compound & symmetry & case & theory & bulk modulus B0 [GPa] & experimental value \\
\hline
LuY3Te2SeS & Pm, no. 6 & - & MACE-MPA-0 (machine-learned potential) & 68 & - \\
CuNaI6 & P-1, no. 2 & - & r2SCAN & 7 & - \\
RbZnP & P-6m2 & - & LDA & 45 & - \\
ordered Zn2SnS1.5Se1.5 & Cm, no. 8 & - & PBEsol & 18 & - \\
Ga2Cu3Ni3 & Pmmm, no. 47 & - & HSE06 & 160 & - \\
ordered PbZr0.5Ti0.5O3 & Fm-3m, no. 225 & - & MACE-MPA-0+D3(BJ) (machine-learned potential) & 172 & PbZr0.5Ti0.5O3 (alloy): bulk modulus 76 GPa (ceramic, sample possibly porous) \\
Al3NiNb2 & R-3m, no. 166 & - & r2SCAN & 170 & - \\
Mo2TaCN2 & P3m1, no. 156 & - & PET-OMat-S (machine-learned potential) & 337 & - \\
Fe9Al2Ga & C2/c & - & MACE-MPA-0 (machine-learned potential) & 171 & - \\
HgLiRbTe2 & I-4m2, no. 119 & keeping the CsLiHgTe2 lattice & AM05 & 16 & - \\
ordered Sr0.5Ca0.5RhO3 & C2/m, no. 12 & - & SevenNet-0 (machine-learned potential) & 140 & - \\
Sc3Sb2Te & P-3m1, no. 164 & keeping the Y3Sb2Te lattice & PBEsol & 34 & - \\